Simulation summary

formula	case	method	calculated minimum direct band gap [eV]
GeNBr	sheet	PBE	1.479